Simulation summary

When K2NaHTe [P4/mmm] is calculated with HSE06, the theoretical band-gap energy is 2.46 eV.
We ran HSE06 on HgNp(SO₄)₂ [P3̄m1] and found that its theoretical band-gap energy is 1.58 eV.
When Li₂ZrGeSe₄ [P2/m] is calculated with HSE06, the theoretical band-gap energy is 0.40 eV.
When Mn₂Pt₉Bi [P4/mmm] is calculated with r2SCAN, the theoretical band-gap energy is 0.00 eV.